First-principles data

copper titanium chloride CuTiCl₆ in P4̄2₁m | r²SCAN+U (remark: the magnetic order is undecided) | largest atomic magnetic moment 0.58 μB | saturation magnetization 0.05 T | Fermi-level spin polarization magnitude 100 % | energy by which FM order is favored over the best competing order 0.0 meV per magnetic atom
cobalt niobium iodide CoNbI₆ in R3 | r²SCAN+U+rVV10 | density 5.34 g/cm3 | formation energy ΔEcp relative to the most competing phases 26 meV per atom
BaMn2ThO6 in P4/mmm, double counting: following, kelvin: 600 | PBEsol+DMFT at 600 K, paramagnetic | paramagnetic DMFT band gap 0.0 eV | largest PM-state long-lived site magnetic moment along one axis calculated with DMFT 3.8 μB | maximum root-mean-square z component of the instantaneous local moment in DMFT 3.97 μB
As₄Os₃Sb₂ in P2₁/c, spin-restricted | r²SCAN | theoretical smallest direct gap 0.92 eV